Q: What does r2SCAN+rVV10 give for K2 Mo1 O2 S2 (#15)?
A: The mean Bader basin volume (K) is 20.5 Å³, the mean Bader basin volume (Mo) is 12.5 Å³, the mean Bader basin volume (O) is 17.7 Å³ and the mean Bader basin volume (S) is 34.1 Å³.

Q: What does DFT (r2SCAN) give for Ba3 In1 O9 Te2 (#164)?
A: The elastic constant (C11) is 226 GPa, the elastic constant (C12) is 87.3 GPa, the elastic constant (C13) is 89.5 GPa, the elastic constant (C33) is 227 GPa, the elastic constant (C44) is 71.2 GPa and the elastic constant (C14) is -2.0 GPa.

Q: What does r2SCAN shifted to the HSE06 gap give for Mg2 S3 Sr1 (#164)?
A: The onset of direct absorption at 1 per μm is 3.99 eV, the calculated onset above band gap is 0.46 eV, the onset of direct absorption at 10 per μm is 4.45 eV, the direct absorption at 589 nm is 0.00 per μm and the efficiency of an ideal solar cell 0.5 μm thick by direct absorption is 0.0 %.

Q: What does DFT (r2SCAN) give for the 121Sb Mössbauer spectrum of Ho1 Ni1 Sb2 (#129)?
A: The mean isomer shift against InSb is 0.17 mm/s.

Q: What does DFT (r2SCAN) give for La1 P2 Pd2 (#139)?
A: The absorption of a small sphere in water (400 to 700 nm) is 15 μm²/μm³ and the absorption of a small sphere in water (700 to 1350 nm) is 7.6 μm²/μm³.

Q: What does r2SCAN+rVV10 give for Ce1 Cl8 K1 Rb2 (#2)?
A: The energy above hull is 72 meV/atom, the cohesive energy is 3.56 eV/atom and the density is 2.87 g/cm³.

Task: estimate the DFT (r2SCAN) result for Cu3 Nb1 (#59).
Answer: permittivity at 633 nm (ε1) 2.8 and permittivity at 633 nm (ε2) 26

Q: What does DFT (r2SCAN) give for Hf2 Rh4 Si4 Zr1 (#71)?
A: The states at the Fermi level is 0.48 per eV per atom.

Task: estimate the DFT (r2SCAN) result for O4 Rb2 Sm1 Tb1 (#10).
Answer: electron density of states mass 0.70 m_e, effective density of conduction states at 300 K 1.5e+19 per cm³, distance to the next conduction band 0.09 eV, hole mass 2.4 m_e, hole density of states mass 6.8 m_e and effective density of valence states at 300 K 4.5e+20 per cm³

Q: What does DFT (r2SCAN) give for Pd3 Pt1 Sr4 (#25)?
A: The reflectance (450 nm) is 44 %, the reflectance (550 nm) is 42 %, the reflectance (633 nm) is 44 % and the reflectance (650 nm) is 46 %.

Q: What does DFT (r2SCAN) give for LuMg₂ Laves phase?
A: The mean Bader charge (Lu) is 0.80 e.

Q: What does DFT (r2SCAN) give for Ge1 La2 Rh4 Sb3 (#115)?
A: The states at Fermi level with spin-orbit coupling is 0.52 per eV per atom.